DFT results

Formula & Space group & Functional & Remark & Computed VBM–CBM gap [eV] & measured \\
\hline
BaMgPSbSr & Cmc21 & r²SCAN+rVV10 & - & 0.92 & - \\
Ba2TmNbO6 & Fm-3m & r²SCAN & 4f levels left out & 3.53 & - \\
BaHfO6SnSr & F-43m & r²SCAN & - & 4.88 & - \\
Be2CaN2 & I4/mcm & r²SCAN & - & 2.91 & - \\
CdHgS2 & P-4m2 & r²SCAN+rVV10 & - & 0.60 & - \\
MgMo2O4 & Fd-3m & r²SCAN+U & - & 3.20 & - \\
scheelite F4LiY & - & r²SCAN & - & 8.92 & optical gap = 10.7 eV (single crystal, reflection spectra) \\
La3Fe2O10 & C2/m & r²SCAN+U & - & 0.00 & - \\
Be2Er2GeO7 & P-421m & r²SCAN & 4f levels left out & 5.27 & - \\
TcH3C2O2Cl2 & P-1 & r²SCAN+rVV10 & - & 1.63 & - \\
CaMnO6Sr3 & R-3c & r²SCAN+U & - & 2.94 & - \\
CrO4VZn & Imma & r²SCAN+U & - & 1.10 & - \\